DFT results

* amorphous InGaZnO4, Zn atom (bonded to 4 O; 3.84 Å from the defect) at an O vacancy (charge 0; the missing O was bonded to 1 Ga and 2 Zn; nearest metals Zn at 1.6 Å, Ga at 1.7 Å, Zn at 1.8 Å, Zn at 2.7 Å and Zn at 3.3 Å): HSE06 on r²SCAN geometries (remark: such values missed their lab check; a learned potential made the glass) ⁶⁷Zn quadrupolar coupling constant C_Q 24.1 MHz
* bare Cu(111) surface, reaction [C11H19O2]* + Hf(NMe2)4 → NMe2* + [C11H19O2]Hf(NMe2)3* (Hf(NMe2)4 = tetrakis(dimethylamido)hafnium) at a full inhibitor layer of 2,2,6,6-tetramethyl-3,5-heptanedione (enol) (bound by Hthd → C11H19O2* + ½ H2; 1.3 per nm²), 1.48 nm² cell, gas at 10 Pa: transition-state theory on optB88-vdW//r²SCAN+rVV10 (remark: not checked against measurements; a product has no bond to the surface, and might desorb; an unconfirmed saddle; the product can fall back, so it assumes a further step that takes 1 s; with estimated vibrations) log10 of the net rate per site in s⁻¹ at 150 °C, ignoring competing reactions 4.1, log10 of the net rate per site in s⁻¹ at 250 °C, ignoring competing reactions 2.9, log10 of the net rate per site in s⁻¹ at 350 °C, ignoring competing reactions -0.5
* Mo in Im-3m, interstitial F at the coherent twin boundary on (112): PBEsol on r²SCAN geometries (remark: not checked against measurements; may not be converged with the cell's size) segregation energy at the lowest-energy site in the fault (negative = bound) -1.259 eV
* bare monoclinic HfO2(-111) substrate, ordered monolayer of the carboxylic acid C11H5F17O2 (R-COOH → RCOO* + H*, R = 1H,1H,2H,2H-perfluorodecyl, H* on a surface anion), 2.29 molecules per nm², 1 per cell: rev-vdW-DF2 (remark: this kind of calculation missed its lab check) monolayer thickness (top atom of the uncoated surface to top atom of the molecules, excluding H) 10.0 Å
* gaseous [InH3]2, name: indium trihydride dimer: ωB97X-D3(BJ) zero-point vibrational energy 1.071 eV, lowest harmonic frequency 170 cm^-1, highest harmonic frequency 1915 cm^-1
* the gas-phase dissociation GeCl3(dmae)⁺ (rearranged) → GeCl3⁺ + dmae, dmae: 2-dimethylaminoethoxo: ωB97M-V//ωB97X-D3(BJ) (remark: not checked against measurements) E_diss at 0 K 4.45 eV
* the gas-phase dissociative ionization e⁻ + Mo(MeCp)(CO)2 → Mo(CO)2 + MeCp⁺ + 2 e⁻: ωB97M-V//ωB97X-D3(BJ) (remark: not checked against measurements; a ground state's spin is unsure) thermochemical threshold Eth(0 K) 12.45 eV
* gaseous GeCp2, name: bis(cyclopentadienyl)germanium: ωB97M-V//ωB97X-D3(BJ) germanium 4p content of the orbital containing the added electron in the rearranged negative ion 88 %, carbon 2p content of the orbital containing the added electron in the rearranged negative ion 10 %, excess-electron orbital RMS radius, rearranged anion 2.1 Å
* amorphous In-Ga oxide (In:Ga = 1:1), Ga atom (neighbours O at 1.81, 1.81 and 1.83 Å; nearest metal Ga at 3.04 Å; 1.98 Å from the defect) with the most spin in its sphere at an O vacancy (charge +1; the missing O was bonded to 2 In and 1 Ga; nearest metals Ga at 2.0 Å, In at 2.1 Å, In at 2.2 Å, Ga at 3.7 Å and In at 3.7 Å): r2SCAN meta-GGA (remark: a learned potential made the glass; this form is never the stable one in HSE06) l = 0 component of the spin population in the atom's PAW augmentation sphere 0.038 electrons, atomic p spin population (PAW sphere) 0.052 electrons, on-site d spin population (PAW sphere) 0.010 electrons
* an O vacancy near the interface of SiO2 on the polar faces of 4H-SiC, 2.5 Å into the amorphous SiO2 from interface 2, the C face, (000-1), of 4H-SiC against SiO2, at a site bonded to 2 Si: HSE06 hybrid DFT (remark: one site in one model; this method missed its lab check) Et − Ev (+2/0), 4H-SiC 0.43 eV, +2/0 ionization level below the CBM of 4H-SiC 2.70 eV, (+2/0) charge transition level above the VBM of amorphous SiO2 2.69 eV, Ec − E(+2/0), amorphous SiO2 4.78 eV
* HCN adsorbed on the Al/Co-terminated CoAl(110) surface: rev-vdW-DF2 closest C(ads)–Co(surf) contact 2.02 Å, closest C(ads)–Al(surf) contact 2.18 Å, closest N(ads)–Al(surf) contact 1.86 Å, closest N(ads)–Co(surf) contact 1.99 Å, adsorbate C–H bond length 1.10 Å, adsorbate C–N bond length 1.31 Å
* gas-phase reaction SiH3Me + H2O → SiH2Me(OH) + H2: transition-state theory on r²SCAN-D4//PBE0-D3(BJ) (remark: not checked against measurements; the barrier from the reactants' complex may be much higher) log10 of the effective first-order rate constant in s⁻¹ for 100 Pa of coreactant at 200 °C -11.8, log10 of the effective first-order rate constant in s⁻¹ for 100 Pa of coreactant at 300 °C -9.2, log10 of the effective first-order rate constant in s⁻¹ for 100 Pa of coreactant at 400 °C -7.3
* amorphous mixed oxide of indium, gallium and zinc in the atomic proportions 5:1:3, O atom (bonded to 1 In, 1 Ga and 2 Zn; to 1 In, 1 Ga and 1 Zn without the defect; 2.48 Å from the defect) at interstitial H (charge -1; as H on metal; nearest metals Zn at 1.7 Å, Ga at 1.7 Å, Zn at 2.8 Å, Zn at 2.9 Å and Ga at 3.1 Å): r2SCAN meta-GGA (remark: such values missed their lab check; a learned potential made the glass; usually not the lowest form at this charge; includes a lasting rearrangement of the glass) ¹⁷O C_Q -4.02 MHz, electric-field-gradient (EFG) asymmetry η 0.88
* amorphous hydrogenated silicon-rich nitride (SiN:H) with 13 atomic percent hydrogen (simulation cell Si52N56H16), reaction Si-N + HF → Si-F + H-N of one molecule with one Si-N bond, at one 1.79 Å bond picked for a low product, with the attacked Si bonded to 3 N and 1 Si, and the leaving N to 3 Si at angles of 111° and 128° to the bond: PBE0-D3(BJ) on r²SCAN+rVV10 geometries (remark: the glass is a bond-switching model) calculated zone-centre energy gap of the cell prior to the molecule's arrival 4.08 eV, calculated band gap Eg of the simulation cell (Γ point, pre-reactive complex) 4.08 eV, calculated zone-center band gap of the reacted supercell 3.97 eV
* Si (Fd-3m) with Ga on 1.85% of the Si sites (9.2×10²⁰ cm⁻³), periodic array of neutral dopants, at the undoped r2SCAN lattice, no spin-orbit coupling: LAK on r²SCAN geometries (remark: the same calculation in HSE06 missed its lab check) Drude effective mass for an equal density of holes in the rigid bands of the undoped host 0.387 m_0, unscreened plasmon energy of the undoped host at matched hole density in the rigid-band approximation (RBA) 1.81 eV
* gaseous Rh(CO)(PMe3), name: carbonyl(trimethylphosphine)rhodium: ωB97M-V//ωB97X-D3(BJ) Rh 4d weight in the hole orbital created by vertical ionization 54 %, Rh 5s weight in the hole orbital created by vertical ionization 36 %, P 3p weight in the hole orbital created by vertical ionization 4 %, √⟨r²⟩ of the orbital emptied upon vertical ionization 1.6 Å